Task: estimate the DFT-HSE06 result for MgAlGaSnAs4 (I-4).
Answer: mean atomic volume 25.2 Å³ per atom

Q: What does DFT-r2SCAN give for MgLa2Zn (Fm-3m)?
A: The electronic density of states near the Fermi level (within about 0.2 eV) is 0.969 states/eV per atom, the ⟨v_F⟩ is 3.517 10⁵ m/s, the unscreened plasma energy averaged over polarisation directions is 3.667 eV and the orientationally averaged ρλ figure of merit is 15.62 10⁻¹⁶ Ω m².

Q: What does PET-MAD-S 1.6 (machine-learned potential) give for Tl2Sn2S3 (C2/m)?
A: The mean atomic volume is 27.4 Å³ per atom.

Q: What does DFT-PBEsol give for Hf2IrCo3 (R-3m) (remark: doubtful: it relaxed to a cell whose proportions differ from the given one's by over 8%)?
A: The electronic density of states near the Fermi level (within about 0.2 eV) is 1.242 states/eV per atom, the spin polarisation of the electronic states near the Fermi level is 1.43 %, the isotropic shear modulus μ (Hill approximation) is 112.2 GPa, the VRH-averaged elastic modulus E is 289.9 GPa, the elastic stiffness coefficient c11 is 387.9 GPa and the elastic stiffness coefficient c12 is 158.0 GPa.

Q: What does DFT-HSE06 give for Ta4Mo (R-3m) (+2.25% uniaxial strain along [11-20])?
A: The theoretical band gap E_g is 0.00 eV.

Task: estimate the DFT-HSE06 result for LuCu4Au (F-43m).
Answer: electronic density of states near the Fermi level (within about 0.2 eV) 0.418 states/eV per atom

Q: What does rVV10 give for Cu2InAlTe4 (I-4) (remark: doubtful: it includes the strain energy of another functional's geometry)?
A: The E_form is -0.26 eV atom⁻¹.

Q: What does PET-OMAD-S (machine-learned potential) give for Cs2Ca2AsBi (P4mm)?
A: The lowest zone-center optical phonon frequency (negative if imaginary) is 37.72 cm-1, the orientation-averaged phonon thermal conductivity at 300 K is 0.849 W/m-K, the phonon thermal conductivity κ_ph in the plane normal to c at 300 K is 1.089 W/m-K, the c-axis κ_lat at 300 K is 0.368 W/m-K and the average κ_L at 300 K (isotopically pure) is 0.858 W/m-K.

Q: What does DFT-PBEsol give for TaNbW10 (P-1)?
A: The polycrystalline longitudinal sound velocity is 5.166 km/s, the S-wave velocity of the polycrystalline material is 2.778 km/s and the θ_D from the mean sound velocity is 366.8 K.

Q: What does DFT-PBEsol give for MnCo (Pmma)?
A: The electronic density of states near the Fermi level (within about 0.4 eV) is 1.111 states/eV per atom, the Γ-point frequency of the computational cell's topmost phonon branch is 323.3 cm-1 and the highest spin magnetic moment among all atomic sites is 0.899 μ_B.

Q: What does DFT (LDA) give for TaRu (Pnma)?
A: The theoretical band gap E_g is 0.00 eV.

Q: What does WC give for KSrHgSb (F-43m)?
A: The direction-averaged hole mass m_h (harmonic mean) is 0.331 m_0.

Task: estimate the DFT-PBEsol result for PbTi2O5 (Pmmn).
Answer: lowest zone-center optical phonon frequency (negative if imaginary) 37.92 cm-1, average high-frequency dielectric constant 5.244, orientation-averaged phonon thermal conductivity at 300 K 2.797 W/m-K, average κ_L at 300 K (isotopically pure) 2.806 W/m-K and n_avg (long-wavelength limit, mean over directions) 2.290

Q: What does DFT-r2SCAN give for Hf2ZnN (P63/mmc)?
A: The electronic density of states near the Fermi level (within about 0.2 eV) is 0.367 states/eV per atom.

Q: What does DFT-PBEsol give for BaPt3Ga4 (P4/mmm)?
A: The mean atomic volume is 19.4 Å³ per atom.

Task: estimate the DFT-HSE06 result for Ag2LaAs2 (P-3m1).
Answer: electronic density of states near the Fermi level (within about 0.2 eV) 0.481 states/eV per atom, isotropic shear modulus μ (Hill approximation) 25.13 GPa, VRH-averaged elastic modulus E 67.56 GPa, elastic stiffness coefficient c11 116.1 GPa, elastic stiffness coefficient c12 48.70 GPa and elastic stiffness coefficient c13 53.75 GPa

Task: estimate the DFT-PBEsol result for Mg2Zn2SSe3 (P3m1).
Answer: lowest zone-center optical phonon frequency (negative if imaginary) 36.58 cm-1, average high-frequency dielectric constant 5.771, n_avg (long-wavelength limit, mean over directions) 2.402 and double refraction (n_e − n_o) -0.014

Q: What does rigid-ion Morse (force field) give for SnSiO4 (Cmmm) (+1% biaxial strain in the (010) plane)?
A: The mean atomic volume is 10.2 Å³ per atom.

Q: What does DFT-PBEsol give for epsilon-Bi2O3 (Pccn) (+1.5% biaxial strain in the (100) plane)?
A: The strain energy is 2.180 meV/atom and the half-trace of the in-plane stress tensor (compression negative) is 1.299 GPa.

Task: estimate the PET-OMat-S (machine-learned potential) result for Pt3Pd3Ag3CdIn2 (Cmm2).
Answer: isotropic shear modulus μ (Hill approximation) 44.85 GPa, VRH-averaged elastic modulus E 120.8 GPa, polycrystalline Poisson's ratio ν (Hill average) 0.346, polycrystalline longitudinal sound velocity 3.879 km/s, S-wave velocity of the polycrystalline material 1.881 km/s and θ_D from the mean sound velocity 244.1 K

Q: What does DFT-r2SCAN give for Zn3WN4 (I-42m) (remark: without LO-TO splitting)?
A: The maximum zone-center phonon frequency (no LO-TO splitting) is 888 cm-1.

Q: What does PBEsol+SOC give for EuIrGe2 (R-3m)?
A: The electronic density of states near the Fermi level (within about 0.2 eV) is 1.263 states/eV per atom, the highest spin magnetic moment among all atomic sites is 6.383 μ_B and the largest absolute orbital contribution to an atom's magnetic moment is 0.447 μ_B.

Q: What does DFT-r2SCAN give for Mg2GaPN4 (Pmn21) (+1.6% biaxial strain in the (001) plane)?
A: The lowest zone-center optical phonon frequency (negative if imaginary) is 154.6 cm-1, the average high-frequency dielectric constant is 4.415 and the n_avg (long-wavelength limit, mean over directions) is 2.101.

Task: estimate the rVV10 result for V2S5 (P21/m) (-0.5% biaxial strain in the (001) plane).
Answer: theoretical band gap E_g 0.00 eV